## Sr8Pd (space group Fm-3m)
PBEsol, quasi-harmonic to first order results
PBEsol coefficient of linear thermal expansion (CLTE) at 300 K, averaged over the three axes: 18.8 ppm/K
mode-averaged Grüneisen parameter at 300 K calculated with the PBEsol functional: 0.91
PBEsol temperature derivative of pressure at constant volume at 300 K: 0.80 MPa/K

## Sc3AsS3 (space group P41), elements: metals
r²SCAN results
remark: another defect is cheaper
minimum swap energy ΔE_swap over pairs of unlike atoms: 4.16 eV